Calculated properties

Compound & Space group & System & Functional & Remark & Binding energy of interstitial phosphorus to the vacancy excluding ZPE (positive for attraction) [eV] & Zero-point-corrected vacancy binding energy E_bind of interstitial P (ZPE from r2SCAN, positive when binding is favorable) [eV] \\
\hline
RuO₂ & P4₂/mnm & phosphorus trapped by the ruthenium vacancy, P in 6-fold O coordination & PBEsol on rescaled r²SCAN geometries & not checked against measurements; run without spin, though r2SCAN would give the crystal moments & 5.44 & 5.48 \\